Computed values

1. Cu<sub>5</sub>Sc<sub>3</sub>In<sub>2</sub>O<sub>10</sub> (space group C222<sub>1</sub>, No. 20), gap: HSE06: the Bethe-Salpeter equation (on r2SCAN's bands) binding energy of the lowest singlet exciton by the Bethe-Salpeter equation 0.274 eV, separation of the lowest singlet from the first that isn't dark 274 meV
2. MgTe<sub>6</sub>O<sub>13</sub> (space group R-3, No. 148), gap: HSE06: the Bethe-Salpeter equation (on r2SCAN's bands) binding energy of the lowest singlet exciton by the Bethe-Salpeter equation 0.513 eV, height of the first bright exciton above the lowest singlet 40 meV, separation of the lowest singlet from the first that isn't dark 40 meV, total oscillator strength of the first bright exciton 2.61 per nm³, best-polarised oscillator strength of the first bright exciton 3.9 per nm³, height of the lowest singlet exciton above the lowest triplet 264.4 meV
3. Si<sub>7</sub>C<sub>7</sub>F (space group P-3m1, No. 164), gap: HSE06: the Bethe-Salpeter equation (on r2SCAN's bands) binding energy of the lowest singlet exciton by the Bethe-Salpeter equation 0.253 eV, separation of the lowest singlet from the first that isn't dark 43 meV, height of the lowest singlet exciton above the lowest triplet 17.6 meV
4. As<sub>4</sub>S<sub>3</sub> (space group P2<sub>1</sub>/m, No. 11), gap: HSE06: the Bethe-Salpeter equation (on r2SCAN's bands) binding energy of the lowest singlet exciton by the Bethe-Salpeter equation 0.586 eV, separation of the lowest singlet from the first that isn't dark 41 meV, height of the lowest singlet exciton above the lowest triplet 187.4 meV
5. Na3Zn4InF12 (space group R3), gap: G0W0: the Bethe-Salpeter equation (on r2SCAN's bands) binding energy of the lowest singlet exciton by the Bethe-Salpeter equation 1.271 eV, height of the first bright exciton above the lowest singlet 0.000 meV, separation of the lowest singlet from the first that isn't dark 0.000 meV, total oscillator strength of the first bright exciton 1.73 per nm³, best-polarised oscillator strength of the first bright exciton 5.2 per nm³, height of the lowest singlet exciton above the lowest triplet 986.0 meV
6. CdAl<sub>12</sub>Sn<sub>5</sub>O<sub>24</sub> (space group Pm, No. 6): the Bethe-Salpeter equation (on r2SCAN's bands) binding energy of the lowest singlet exciton by the Bethe-Salpeter equation 0.872 eV, total oscillator strength of the first bright exciton 0.13 per nm³, best-polarised oscillator strength of the first bright exciton 0.4 per nm³, height of the lowest singlet exciton above the lowest triplet 143.1 meV
7. RbPaF<sub>6</sub> (space group Cmme, No. 67), gap: G0W0: the Bethe-Salpeter equation (on r2SCAN's bands) binding energy of the lowest singlet exciton by the Bethe-Salpeter equation 3.274 eV, height of the first bright exciton above the lowest singlet 386 meV, separation of the lowest singlet from the first that isn't dark 241 meV, total oscillator strength of the first bright exciton 0.14 per nm³, best-polarised oscillator strength of the first bright exciton 0.4 per nm³, height of the lowest singlet exciton above the lowest triplet 278.3 meV
8. MgUHf22O24N16 (space group P1): the Bethe-Salpeter equation (on r2SCAN's bands) binding energy of the lowest singlet exciton by the Bethe-Salpeter equation 0.536 eV, height of the lowest singlet exciton above the lowest triplet 664.2 meV
9. PdSb32O47 (space group P1): the Bethe-Salpeter equation (on r2SCAN's bands) binding energy of the lowest singlet exciton by the Bethe-Salpeter equation 0.405 eV, height of the lowest singlet exciton above the lowest triplet 676.3 meV
10. Zn<sub>7</sub>Ge(SH)<sub>8</sub>Cl<sub>8</sub> (space group P1, No. 1), gap: HSE06: the Bethe-Salpeter equation (on r2SCAN's bands) binding energy of the lowest singlet exciton by the Bethe-Salpeter equation 1.104 eV, height of the first bright exciton above the lowest singlet 0.000 meV, separation of the lowest singlet from the first that isn't dark 0.000 meV, total oscillator strength of the first bright exciton 0.48 per nm³, best-polarised oscillator strength of the first bright exciton 1.4 per nm³, height of the lowest singlet exciton above the lowest triplet 964.6 meV
11. Be3WN4 (space group P63mc), gap: G0W0: the Bethe-Salpeter equation (on r2SCAN's bands) binding energy of the lowest singlet exciton by the Bethe-Salpeter equation 0.562 eV, height of the first bright exciton above the lowest singlet 250 meV, separation of the lowest singlet from the first that isn't dark 138 meV, total oscillator strength of the first bright exciton 0.38 per nm³, best-polarised oscillator strength of the first bright exciton 0.6 per nm³, height of the lowest singlet exciton above the lowest triplet 115.9 meV
12. YAgBi22Al8O48 (space group Pm): the Bethe-Salpeter equation (on r2SCAN's bands) binding energy of the lowest singlet exciton by the Bethe-Salpeter equation 0.525 eV, height of the lowest singlet exciton above the lowest triplet 162.1 meV
13. Li<sub>6</sub>TeS<sub>2</sub> (space group Immm, No. 71): the Bethe-Salpeter equation (on r2SCAN's bands) binding energy of the lowest singlet exciton by the Bethe-Salpeter equation 0.283 eV, separation of the lowest singlet from the first that isn't dark 0.000 meV
14. spinel Na<sub>2</sub>WO<sub>4</sub>: the Bethe-Salpeter equation (on r2SCAN's bands) binding energy of the lowest singlet exciton by the Bethe-Salpeter equation 2.964 eV, height of the first bright exciton above the lowest singlet 285 meV, separation of the lowest singlet from the first that isn't dark 285 meV, total oscillator strength of the first bright exciton 1.30 per nm³, best-polarised oscillator strength of the first bright exciton 1.3 per nm³, height of the lowest singlet exciton above the lowest triplet 522.1 meV
15. Mg<sub>3</sub>Zn<sub>12</sub>GeF<sub>32</sub> (space group C2, No. 5), gap: HSE06: the Bethe-Salpeter equation (on r2SCAN's bands) binding energy of the lowest singlet exciton by the Bethe-Salpeter equation 0.833 eV, total oscillator strength of the first bright exciton 0.43 per nm³, best-polarised oscillator strength of the first bright exciton 1.3 per nm³, height of the lowest singlet exciton above the lowest triplet 916.4 meV
16. Hf3SnO8 (space group P2), gap: HSE06: the Bethe-Salpeter equation (on r2SCAN's bands) binding energy of the lowest singlet exciton by the Bethe-Salpeter equation 0.621 eV, height of the first bright exciton above the lowest singlet 0.000 meV, separation of the lowest singlet from the first that isn't dark 0.000 meV, total oscillator strength of the first bright exciton 0.16 per nm³, best-polarised oscillator strength of the first bright exciton 0.5 per nm³, height of the lowest singlet exciton above the lowest triplet 114.6 meV
17. KAgGeF<sub>6</sub> (space group P312, No. 149): the Bethe-Salpeter equation (on r2SCAN's bands) binding energy of the lowest singlet exciton by the Bethe-Salpeter equation 3.139 eV, height of the first bright exciton above the lowest singlet 2423 meV, separation of the lowest singlet from the first that isn't dark 0.000 meV, total oscillator strength of the first bright exciton 0.23 per nm³, best-polarised oscillator strength of the first bright exciton 0.4 per nm³, height of the lowest singlet exciton above the lowest triplet 548.3 meV
18. BaV<sub>2</sub>O<sub>5</sub>(SeO<sub>3</sub>) (space group Pnma, No. 62), gap: HSE06: the Bethe-Salpeter equation (on r2SCAN's bands) binding energy of the lowest singlet exciton by the Bethe-Salpeter equation 1.104 eV, height of the first bright exciton above the lowest singlet 0.000 meV, separation of the lowest singlet from the first that isn't dark 0.000 meV, height of the lowest singlet exciton above the lowest triplet 208.9 meV
19. (NH4)2Cd(NH3)2(C2O4)Cl2 (space group P-1), gap: HSE06: the Bethe-Salpeter equation (on r2SCAN's bands) binding energy of the lowest singlet exciton by the Bethe-Salpeter equation 3.046 eV, height of the first bright exciton above the lowest singlet 2480 meV, separation of the lowest singlet from the first that isn't dark 2480 meV, total oscillator strength of the first bright exciton 0.30 per nm³, best-polarised oscillator strength of the first bright exciton 0.9 per nm³, height of the lowest singlet exciton above the lowest triplet 471.8 meV
20. Al<sub>2</sub>Ge<sub>5</sub>O<sub>13</sub> (space group C2/c, No. 15), gap: G0W0: the Bethe-Salpeter equation (on r2SCAN's bands) binding energy of the lowest singlet exciton by the Bethe-Salpeter equation 0.322 eV, height of the first bright exciton above the lowest singlet 0.000 meV, separation of the lowest singlet from the first that isn't dark 0.000 meV, total oscillator strength of the first bright exciton 0.30 per nm³, best-polarised oscillator strength of the first bright exciton 0.9 per nm³
21. TiGe<sub>3</sub>Si<sub>8</sub>N<sub>16</sub> (space group Pm, No. 6): the Bethe-Salpeter equation (on r2SCAN's bands) binding energy of the lowest singlet exciton by the Bethe-Salpeter equation 0.631 eV, separation of the lowest singlet from the first that isn't dark 0.000 meV, height of the lowest singlet exciton above the lowest triplet 36.9 meV
22. Lu4Ta12O35S (space group Cm): the Bethe-Salpeter equation (on r2SCAN's bands) binding energy of the lowest singlet exciton by the Bethe-Salpeter equation 0.697 eV, height of the lowest singlet exciton above the lowest triplet 119.3 meV
23. Rb<sub>5</sub>Ti<sub>4</sub>O<sub>6</sub>F<sub>9</sub> (space group P6<sub>3</sub>/mmc, No. 194): the Bethe-Salpeter equation (on r2SCAN's bands) binding energy of the lowest singlet exciton by the Bethe-Salpeter equation 1.413 eV, height of the first bright exciton above the lowest singlet 53 meV, separation of the lowest singlet from the first that isn't dark 53 meV, total oscillator strength of the first bright exciton 4.56 per nm³, best-polarised oscillator strength of the first bright exciton 6.8 per nm³, height of the lowest singlet exciton above the lowest triplet 80.2 meV
24. Mg<sub>26</sub>SnSe<sub>27</sub> (space group F-43m, No. 216): the Bethe-Salpeter equation (on r2SCAN's bands) binding energy of the lowest singlet exciton by the Bethe-Salpeter equation 0.330 eV, height of the lowest singlet exciton above the lowest triplet 531.2 meV
25. LiSb3O8 (space group Immm): the Bethe-Salpeter equation (on r2SCAN's bands) binding energy of the lowest singlet exciton by the Bethe-Salpeter equation 0.230 eV, separation of the lowest singlet from the first that isn't dark 230 meV, height of the lowest singlet exciton above the lowest triplet 16.8 meV